## CdMnTe2 (Cm)
r²SCAN results
conduction-band effective mass: 0.18 mₑ

## ordered MoS0.25Se1.5Te0.25 (Cm)
TASK results
conduction-band effective mass: 0.66 mₑ

## zinc metagermanate ilmenite
revTPSS results
conduction-band effective mass: 0.23 mₑ

## ordered Hg0.2Mg0.8Se0.4Te0.6 (R3m), uniaxial strain ∥ [11-20]: +1.6%, transverse dimensions constant
PBEsol results
conduction-band effective mass: 0.10 mₑ

## monoclinic Cu2SiS3, +5.4% shear deformation between [100] and [010]
r2SCAN+D3(BJ)-ATM results
conduction-band effective mass: 0.28 mₑ

## Nb3VO8F4 (Pmm2)
r²SCAN results
conduction-band effective mass: 1.09 mₑ

## Zn2SnGeN4 (Pmn21)
WC results
conduction-band effective mass: 0.12 mₑ

## Ba4Zn2PNAs2 (Pm), ε_biax = -1.5% in the (001) plane, all other strains zero
BLYP+D3(BJ) results
remark: doubtful
conduction-band effective mass: 0.71 mₑ

## rhombohedral BiAlO3, uniaxial strain ∥ [11-20]: +2.4%, transverse dimensions constant
PBEsol results
conduction-band effective mass: 0.40 mₑ

## ScBr2I (C2/m)
vdW-DF results
remark: doubtful
conduction-band effective mass: 1.62 mₑ

## ordered Sn0.25Si0.75O2 (C2)
r²SCAN results
conduction-band effective mass: 0.72 mₑ

## C5H4Br2OS2 (C2/c), at 4 GPa
rVV10 results
conduction-band effective mass: 0.84 mₑ

## corundum-type Mg4Ta2O9 (P-3c1), at 12 GPa
r²SCAN results
conduction-band effective mass: 1.23 mₑ

## Ag2HgSiSSe3 (Cm)
r2SCAN-L results
conduction-band effective mass: 0.18 mₑ

## chlorine (Cl) (Cmce)
r2SCAN+D3(BJ) results
conduction-band effective mass: 3.02 mₑ

## AsFBr2 (Cm)
rev-vdW-DF2 results
remark: doubtful
conduction-band effective mass: 0.70 mₑ